Simulation summary

substitutional Hf at the Si site near the interface between SiO$_{2}$ and the polar faces of 4H-SiC, 2.5 Å into the amorphous SiO2 from interface 2, the C face, (000-1), of 4H-SiC against SiO2, at a site bonded to 1 C + 3 O | HSE (remark: one site in one model; a metastable level; includes a wider rearrangement of the stack; its rebonding leaves an atom further out short of a bond; this method missed its lab check) | ε(0/-1) − E$_{VBM}$, a-SiO$_{2}$: 3.58 eV | trap depth below the conduction band of amorphous SiO$_{2}$, 0/-1 transition: 3.89 eV
substitutional Ge on the Si site near the Si$_{3}$N$_{4}$ surface covered with SiO$_{2}$, 0.9 Å from interface 2 in a-SiO$_{2}$, coordinated by 1 N and 3 O | HSE (remark: one site in one model; a metastable level; this method missed its lab check) | ε(-1/-2) − E$_{VBM}$, a-SiO$_{2}$: 5.42 eV | trap depth below the conduction band of amorphous SiO$_{2}$, -1/-2 transition: 2.05 eV